HSE06-D3(BJ)//r2SCAN+rVV10 predicts that the reaction O-H* + Ru(tmm)(CO)3 → O-Ru(CO)3(tmm·H)* (Ru(tmm)(CO)3 = tricarbonyl(trimethylenemethane)ruthenium) at a full inhibitor layer of tris(dimethylamino)(methyl)silane (bound by SiMe(NMe2)3 + H* → SiC5H15N2* + C2H7N; 1.4 per nm²), less one molecule per cell, on non-crystalline SiO2 with 4.1 surface OH groups per square nanometer (cell footprint 1.45 nm²) (remark: not checked against measurements; one patch of a glass that a learned potential made; the slab has a lower form) has a transition-state energy (relative to the separated reactants) of 0.31 eV, an activation barrier (from the adsorbed state) of 1.16 eV, a shift of the transition-state energy by the inhibitor (inhibited less uninhibited surface, each at its best site) of 0.20 eV and a reaction energy (from the separated reactants to the adsorbed products) of -1.18 eV.